First-principles data

DFT-r2SCAN predicts that one Br atom captured by the Al monovacancy in NiAl [Pm-3m, cubic] (Br with 8 Ni and 6 Al neighbors, including Al vacancy formation, chemical potentials from gaseous Br<sub>2</sub> for Br and the pure element for Al) (remark: not checked against measurements) has a heat of solution without zero-point correction of 4.58 eV and an E<sub>sol</sub> (with ZPE) of 4.59 eV.
RPBE on rescaled r2SCAN geometries gives interstitial F in Cu [Fm-3m] (most stable site, F taken from F2 gas) (remark: not checked against measurements) a heat of solution without zero-point correction of 0.42 eV and a ZPE-corrected solution energy (ZPE from r2SCAN) of 0.46 eV.
PBE0-D3(BJ) on r2SCAN+rVV10 geometries gives one H2 molecule in hydrogenated silicon nitride glass (SiN:H, H atomic fraction 20%) represented by Si<sub>44</sub>N<sub>62</sub>H<sub>26</sub> (energetically preferred site in one glass model, centered 2.17 Å from the nearest atom of the unperturbed network, closest approach H–H at 2.12 Å) (remark: not checked against measurements; the glass is a bond-switching model) a gas insertion energy E<sub>ins</sub> (w.r.t. the free gas, negative for binding) of -0.12 eV.
r2SCAN on r2SCAN+rVV10 geometries gives one CH4 molecule in a-C:H network whose H atomic fraction is 36% (represented by C<sub>96</sub>H<sub>54</sub>) (energetically preferred site in one glass model, centered 2.25 Å from the nearest atom of the unperturbed network, closest approach H–H at 1.80 Å) (remark: not checked against measurements; the glass is a bond-switching model) a gas insertion energy E<sub>ins</sub> (w.r.t. the free gas, negative for binding) of 0.31 eV.
PBEsol on rescaled r2SCAN geometries predicts that interstitial C in Ni3Si [Pm-3m] (most stable site, C next to 6 Ni, C taken from diamond) (remark: not checked against measurements) has a heat of solution without zero-point correction of 1.38 eV.
optB86b-vdW on r2SCAN geometries gives a copper interstitial in Hf [P6<sub>3</sub>/mmc, hexagonal] (remark: not checked against measurements) a heat of solution of Cu from bulk copper of 2.16 eV.
r2SCAN+rVV10 gives one H2O molecule in amorphous HfSiO4 (at one cell's lowest site, centred 2.44 Å from the nearest atom of the undisturbed glass, closest contact H to O 1.57 Å) (remark: not checked against measurements; a learned potential made the glass; bonds of the glass change; for the intact gas, which may also react with the glass) a gas insertion energy E<sub>ins</sub> (w.r.t. the free gas, negative for binding) of -1.37 eV and a ZPE correction to E<sub>sol</sub> of 0.11 eV.
PBEsol on r2SCAN geometries predicts that copper on the nitrogen site in ZrN [Fm-3m, cubic] (remark: not checked against measurements) has a defect formation energy of dissolved Cu, chemical potentials set by bulk Cu and N<sub>2</sub> of 5.83 eV.
PBEsol on rescaled r2SCAN geometries gives a fluorine interstitial in Ta<sub>2</sub>N [P-31m, trigonal] (most stable position, F coordination: 4 Ta + 3 N, F source: F<sub>2</sub>(g)) (remark: not checked against measurements) a heat of solution without zero-point correction of -0.07 eV and a ZPE-corrected solution energy (ZPE from r2SCAN) of -0.01 eV.
DFT-r2SCAN predicts that cobalt on the aluminum site in CuAl<sub>2</sub> [I4/mcm, tetragonal] (remark: not checked against measurements) has a defect formation energy of dissolved Co, chemical potentials fixed by bulk Co and bulk Al of 0.76 eV.
DD-PBE0 on r2SCAN geometries predicts that interstitial Ru in a-SiCN:H with 21 at.% H (in charge state +1, E<sub>F</sub> = (E<sub>VBM</sub> + E<sub>CBM</sub>)/2, averaged over the most favourable site per cell) (remark: not checked against measurements; the glass is a bond-switching model; the guest binds to a flaw of the glass in some cells; the glass settled further in some cells) has an insertion energy relative to an isolated Ru atom of -4.25 eV.
HSE06 on r2SCAN geometries gives Cu_i in amorphous MgAl<sub>2</sub>O<sub>4</sub> (in charge state +1, E<sub>F</sub> = (E<sub>VBM</sub> + E<sub>CBM</sub>)/2, averaged over the most favourable site per cell) (remark: not checked against measurements; a learned potential made the glass) an insertion energy relative to an isolated Cu atom of -2.19 eV.